compound; space group; case; functional; remark; result
fcc Rh symmetric tilt Σ5 (310)/[001] GB with Co solute; -; Rh-site substitution, d = 2.9 Å from the GB plane, GB area per solute 0.91 nm²; DFT (r2SCAN); this method missed its lab check; segregation energy from a substitutional site in bulk Rh (negative if bound) -0.04 eV
gas-phase dissociative ionization e⁻ + SiCpCl3 → SiCpCl2 + Cl⁺ + 2 e⁻; -; -; r2SCAN-D4//ωB97X-D3(BJ); not checked against measurements; thermochemical threshold energy at 0 K 17.66 eV
otherwise H-covered Si(001)-2×1, with one C atom just under the site; -; reaction SiHCl3(g) → SiHCl2* + Cl* (dissociative adsorption) at the two atoms of one dimer (bare Si and bare Si), 2.36 nm² cell; HSE06-D3(BJ)//r2SCAN+rVV10; r2SCAN+rVV10 missed its lab check on barriers; "activation barrier (from the adsorbed state) 0.09 eV; transition-state energy (relative to the separated reactants) -0.50 eV; reverse barrier 2.37 eV; overall barrier (largest rise from any state to a later one) 0.09 eV"
H_i in a-Ga-Zn-O (Ga:Zn = 1:1); -; number of atoms: 162, sample index: 8; DD-PBE0 + transition-state theory with r2SCAN prefactors; "a learned potential made the glass; the activation energy is too high, to judge by measurements"; "log10 of the defect's diffusivity in cm²/s (charge +1, at 100 °C) -16.8; log10 of the defect's diffusivity in cm²/s (charge +1, at 200 °C) -13.5; log10 of the defect's diffusivity in cm²/s (charge +1, at 300 °C) -11.4; log10 of the defect's diffusivity in cm²/s (charge +1, at 400 °C) -9.9"
clean Si(001)-2x1, one subsurface Sb just under the site; -; reaction AsH3(g) → AsH2* + H* (dissociative adsorption) at the two atoms of one dimer (bare Si and bare Si), surface supercell of 2.36 nm²; RPBE//r2SCAN+rVV10; "r2SCAN+rVV10 missed its lab check on barriers; its electronic state is in doubt"; "activation barrier (from the adsorbed state) 0.62 eV; transition-state energy (relative to the separated reactants) 0.22 eV; reverse barrier 1.84 eV"
Al₂O₃/As-terminated GaAs(001); -; "As atom (bonded to 1 H at 1.55 Å and 2 Ga at 2.47 to 2.52 Å; 0.7 Å into the GaAs from the interface) in a stack"; hybrid DFT (HSE06); one small model of the interface; intrinsic-atomic-orbital (IAO) charge of As (ground state) -0.08 e
Y-substituted wurtzite Al₀.₇₅Sc₀.₂₅N (16.7% cation-site substitution); -; zero stress, one Al₂₈Sc₁₂Y₈N₄₈ SQS supercell, best unconstrained minimum-energy path found for switching 48 f.u.; DFT (PBEsol); not checked against measurements; switching barrier 42.1 meV per formula unit
bare TiN(100); -; "surface Ti atom (bonded to 5 N, and to C of the adsorbate; level with the adsorbate-free surface's top heavy atom) beside intact adsorbed acetone, coverage 0.86 per nm²"; PBEsol ΔSCF on r2SCAN+rVV10 geometries; "its lab check passed, but had no case like this; its calibration, in a metal, may not carry over"; core-level Ti 2p3/2 binding energy (from the Fermi level, calibrated to one measured line) 454.87 eV
Mg,Ta-codoped polar orthorhombic HfO₂ (Pca2₁) with 6.25% Mg and 12.5% Ta on the cation sites; -; relaxed lattice parameters and positions (zero stress), one Hf₂₆Ta₄Mg₂O₆₄ SQS, no configurational averaging; r2SCAN+rVV10; -; "effective coordination number of O 3.3; mean bond length of O 2.112 Å"
amorphous InGaZnO₄ generated with a cooling rate of 3 K/ps; -; "O atom (neighbours Ga at 1.79 Å (which has 3 O), In at 2.14 Å (5 O), In at 2.25 Å (6 O); 1.99 Å from the defect) at an O vacancy (charge +2; the missing O was bonded to 1 In and 2 Ga; nearest metals Ga at 2.2 Å, In at 2.5 Å, Ga at 2.7 Å, Ga at 3.2 Å and In at 3.7 Å), spectrum broadened by 1 eV, photon energies calibrated using the experimental ZnO peak"; r2SCAN with a full core hole; "such values missed their lab check; a learned potential made the glass; includes a lasting rearrangement of the glass"; "onset of the O K-edge absorption (where the cross-section reaches 0.25 Mb) 531.46 eV; centroid of the O K-edge absorption (over 528 to 548 eV) 538.14 eV; peak energy of the O K-edge absorption (1st of 3 peaks) 533.1 eV; peak energy of the O K-edge absorption (2nd of 3 peaks) 538.0 eV; peak energy of the O K-edge absorption (3rd of 3 peaks) 544.9 eV"
β-Ga₂O₃; C2/m, no. 12; Vac_Ga center, 4-fold O-coordinated Ga site, mean distance 1.84 Å, total magnetic moment 1 μB for q = -2 and 0 μB for q = -3, metastable configuration for q = -2; DD-r2SCAN; "one charge is never the lowest (negative U); the carrier changes its orbital on the way; the host also self-traps holes; such barriers missed their lab check, and real ones can be far lower"; Marcus capture barrier (hole capture at charge -3) 0.27 eV
amorphous SiO₂ with a surface OH density of 4.1 nm⁻²; -; "band of the rock of CH3 bonded to N (mixed with the rock of CH3 bonded to C; the higher in wavenumber of 2 such; 2 modes per cell) at the reacting site after the step O-H* + O-Hf(NEtMe)3* → (O)2Hf(NEtMe)2* + HNEtMe (earlier: Hf(NEtMe)4 binds at O-H and loses NEtMe as HNEtMe), simulation cell of 1.5 nm²"; DFT (PBEsol); "not checked against measurements; one small patch, and a learned potential made the glass; the product may have lower forms; rough, from few k-points"; infrared intensity (per cell, summed over both in-plane directions) 39 km/mol
a-Al₂O₃ (7.2 OH/nm²); -; "reaction O-H* + MoCl5 → O-MoCl4* + HCl at a full inhibitor layer of pyrrole (bound by pyrrole + OH* → C4H4N* + H2O; 2.7 per nm²), 1.11 nm² slab cell, gas phase at 10 Pa"; transition-state theory on rev-vdW-DF2//r2SCAN+rVV10; "not checked against measurements; from a constrained structure, not a true saddle; one patch of a glass that a learned potential made; the separated products may be too high; the slab has a lower form; the true top may be higher; with estimated vibrations"; "log10 of the net rate per site in s⁻¹, ignoring competing reactions (250 °C) 4.1; log10 of the net rate per site in s⁻¹, ignoring competing reactions (400 °C) 3.3; log10 of the net rate per site in s⁻¹, ignoring competing reactions (550 °C) 2.4"
C6* chain formation from the C6* ring on molybdenum (321); -; chain-C6: a chain of bare carbon atoms, ring-C6: a ring of bare carbon atoms; RPBE//rev-vdW-DF2; not checked against measurements; reaction energy (each species adsorbed separately) -1.52 eV
gaseous NOI; -; name: iodooxonitrogen; B2GP-PLYP-D3(BJ)//ωB97X-D3(BJ); "not checked against measurements; not a one-electron transition, so may not be a spectrum's first strong band"; anion vertical detachment energy (the anion is in loosely held pieces) 2.95 eV
Mo(110)/amorphous SiO₂/Mo(110) with an excess of 1.8 O atoms nm⁻²; -; "O atom (bonded to 1 Si at 1.60 Å and 1 Mo at 1.95 Å with an angle of 151°; 2.0 Å into the amorphous SiO2 from the electrode's outer plane) in a stack"; r2SCAN ΔSCF; "atoms' shifts narrowly missed their lab check; one small model of the interface; the stack has a lower, rebuilt form; the oxide's binding energies are probably too high"; core-level O 1s binding energy (from the Fermi level, calibrated to one measured line) 530.46 eV
fully strained (unrelaxed in-plane) epitaxial Hf layer on W(100); -; 3-monolayer film; r2SCAN+rVV10; the slab's magnetism may be an artefact; "work function 4.23 eV; shortest distance from the first layer to substrate W 2.87 Å; magnitude of the top layer's Hirshfeld spin moment per atom 0.62 μB; top layer's d-band centre relative to the Fermi level 1.72 eV"
gaseous InMe2(OiPr); -; name: isopropoxodimethylindium; ωB97M-V without VV10//ωB97X-D3(BJ); not checked against measurements; mean static electronic polarizability 15.7 Å³
C on Si's site near the interface of SiO2 on 4H-SiC(1-100); -; 1.1 Å into the 4H-SiC from interface 1, at a site bonded to 3 C + 1 O; hybrid DFT (HSE06); "one site in one model; one charge is only metastable; this method missed its lab check"; "vertical level above valence band of 4H-SiC (charge -2 to -1) 2.44 eV; relaxation energy after the vertical transition (charge -2 to -1) 0.90 eV; mass-weighted displacement ΔQ between the charge states (-1/-2) 1.4 amu^½ Å"
the gas-phase dissociation Ir(acac)(C4H6)⁺ → Ir(C4H6)⁺ + acac; -; acac: acetylacetonato, ligand: butadiene; ωB97M-V//ωB97X-D3(BJ); not checked against measurements; dissociation energy at 0 K 4.44 eV
Si; -; (N_Si–In_Si) defect complex, net charge 0 e; DFT (r2SCAN); "such values missed their lab check; one k-point can split like atoms by about 0.3 eV; the frozen core may make Si's shifts 10 to 20% too large"; "initial-state Si 2p binding-energy shift from the perfect crystal (mean over 3 atoms 2.5 Å from the defect's centre) 1.09 eV; initial-state Si 2p binding-energy shift from the perfect crystal (mean over 3 atoms 3.2 Å from the defect's centre) -0.37 eV; initial-state Si 2p binding-energy shift from the perfect crystal (mean over 5 atoms 3.8 Å from the defect's centre) 0.16 eV; initial-state Si 2p binding-energy shift from the perfect crystal (mean over 3 atoms 4.6 Å from the defect's centre) 0.04 eV"
gaseous OsO2Cl2; -; name: dichlorodioxoosmium; CCSD(T)//ωB97X-D3(BJ); not checked against measurements; "vertical ionization energy 9.93 eV; adiabatic ionization energy 9.72 eV; vertical electron affinity 2.20 eV; adiabatic electron affinity 2.77 eV; anion vertical detachment energy 2.88 eV"
cubic Sc₂O₃; -; Y_Sc center, 24d site, 6-fold O coordination, mean distance 2.12 Å; hybrid DFT (HSE06); this charge state isn't settled; "distance from the Y atom to its nearest neighbour, O (charge +2) 2.16 Å; displacement of the Y atom from the lattice site (charge +2) 0.18 Å"
Cu₂O(100) with 5.6 bridging OH/nm² (model of native copper oxide); -; reaction O-H* + Ru(cymene)(chd) → O-Ru(chd)(cymene·H)* (Ru(cymene)(chd) = (1,3-cyclohexadiene)(p-cymene)ruthenium), 1.43 nm² slab cell, gas phase at 10 Pa; transition-state theory on r2SCAN+rVV10; "this method missed its lab check on sticking probabilities; a lower path may exist; crowded by its periodic images; with estimated vibrations"; "log10 of the prefactor of the reaction from the adsorbed state in s⁻¹ (250 °C) 11.2; log10 of the rate constant of the reaction from the adsorbed state in s⁻¹ (250 °C) -5.9"